When potassium sodium fluoride (KNaF2) in P4/mmm, no. 123 is calculated with optB88-vdW (remark: doubtful: the cell and its end members may not have kept one structure), the enthalpy of mixing ΔH_mix from the Fm-3m end members NaF and KF is 80.37 meV per atom.